Calculated properties

When AlZn6Pd2 (C2/m, No. 12) is calculated with r²SCAN, the stiffness coefficient c44 is 34.1 GPa, the stiffness coefficient c55 is 57.2 GPa, the stiffness coefficient c66 is 26.4 GPa, the stiffness coefficient c15 is 4.7 GPa, the stiffness coefficient c25 is 8.2 GPa and the stiffness coefficient c35 is -17.0 GPa.

When C4H6AgN3O5 (Pnma) is calculated with r2SCAN+rVV10, the stiffness coefficient c11 is 31.3 GPa, the stiffness coefficient c12 is 16.7 GPa, the stiffness coefficient c13 is 23.8 GPa, the stiffness coefficient c22 is 41.9 GPa, the stiffness coefficient c23 is 23.5 GPa and the stiffness coefficient c33 is 41.2 GPa.

When Bi2Cu2O2SeS (P4mm) is calculated with r²SCAN, the bulk modulus B is 88 GPa.

We ran r2SCAN+rVV10 on C9H7NO (P2_1/c, No. 14) and found that its volume per atom is 9.7 Å3/atom.